Calculated properties

| Crystal | Case | Functional | Remark | Site-to-site standard deviation of the initial-state In 3d binding energy shift [eV] |
|---|---|---|---|---|
| Al₂O₃ on the cation-terminated In₀.₅Ga₀.₅As(001) surface | mean line of the regular In atoms inside the In0.5Ga0.5As in a stack | PBEsol on HSE06 geometries | one small model of the interface; the alloy is an ordered stand-in | 0.03 |
| a-Al₂O₃-coated a-InGaZnO₄ | mean line of the regular In atoms inside the amorphous InGaZnO4 in a stack | PBEsol on HSE06 geometries | one small model of the interface | 0.17 |
| fully strained In₀.₅Al₀.₅As on (001) In₀.₅Ga₀.₅As | mean line of the regular In atoms inside the In0.5Al0.5As in a stack | PBEsol on HSE06 geometries | one small model of the interface; the alloy is an ordered stand-in | 0.00 |
| fully strained In₀.₅Ga₀.₅P on (001) GaAs | mean line of the regular In atoms inside the In0.5Ga0.5P in a stack | PBEsol on HSE06 geometries | one small model of the interface; the alloy is an ordered stand-in | 0.01 |